Simulation summary

compound; symmetry; system; method; density of states within about 0.4 eV of the Fermi energy [states/eV per atom]
pyrite-type palladium diselenide; -; -; PW91; 0.569
cubic Ti4Co7Ge6; Im-3m; neutral Ti_Co defect (6-fold site), 34-atom cell; r²SCAN; 0.544
Pt2Al3; P-3m1; Ni substituting for Pt, 1 in 12; LDA; 0.197
monoclinic CoNiSi2; P2_1; -; GGA-PBE; 0.377